At the HSE06 level, substitutional Sn on the Mo site (Sn_Mo) in A15 Mo3Al (substitution level 1/24) shows an electronic density of states near the Fermi level (within about 0.4 eV) of 0.385 states/eV per atom.

According to HSE06, substitutional Ge on the Al site (Ge_Al) in AlTaC2 [P3m1] (substitution level 1/9) has an electronic density of states near the Fermi level (within about 0.4 eV) of 0.119 states/eV per atom.

At the LDA level, a neutral Cu vacancy in Ni2CuAl3 [P21/m] (24-atom cell) shows an electronic density of states near the Fermi level (within about 0.4 eV) of 0.315 states/eV per atom.

According to LDA, Sn2TiTe3Se3 [P1] has an electronic density of states near the Fermi level (within about 0.4 eV) of 0.619 states/eV per atom.

At the PBEsol level, neutral Mg on the Cu site (Mg_Cu) (6-fold site) in MgCu5 [F-43m] (supercell of 48 atoms) shows an electronic density of states near the Fermi level (within about 0.4 eV) of 0.362 states/eV per atom.

According to r2SCAN, Mo5WGe6Si6 [Amm2] has an electronic density of states near the Fermi level (within about 0.4 eV) of 0.139 states/eV per atom and a mixing enthalpy with respect to Fmm2 WGeSi and Fmm2 MoGeSi of -0.918 meV per atom.

According to r2SCAN, HgHfTiAg [Cmm2] has an electronic density of states near the Fermi level (within about 0.4 eV) of 0.519 states/eV per atom, an arithmetic mean of the Voigt and Reuss shear moduli of 43.12 GPa, an aggregate Young's modulus Y (VRH) of 114.7 GPa, a Poisson's ratio (Hill) of 0.330, a longitudinal sound velocity v_l (polycrystalline) of 3.832 km/s and a polycrystalline transverse sound velocity of 1.932 km/s.

At the HSE06 level, WTiSiGe3 [C2] shows an electronic density of states near the Fermi level (within about 0.4 eV) of 0.274 states/eV per atom.

At the r2SCAN level, FeTeSe [P2/m] shows an electronic density of states near the Fermi level (within about 0.4 eV) of 0.271 states/eV per atom.

According to r2SCAN, substitutional H on the O site (H_O) in nickel aluminum oxide [I4_1/amd] (substitution level 1/16) has an electronic density of states near the Fermi level (within about 0.4 eV) of 0.087 states/eV per atom, a spin polarisation in the vicinity of the Fermi level of -100 %, a net spin magnetisation per cell of 7 μB and a largest atomic spin magnetic moment of 1.670 μB.

According to r²SCAN+D3(BJ), substitutional Cd on the Ti site (Cd_Ti) in Ti2WMoSe8 [Imm2] (substitution level 1/4) has an electronic density of states near the Fermi level (within about 0.4 eV) of 0.249 states/eV per atom.

According to LDA, Nb substituting for Hf in Hf2Ge [I4/mcm] (1 in 16) has an electronic density of states near the Fermi level (within about 0.4 eV) of 0.448 states/eV per atom.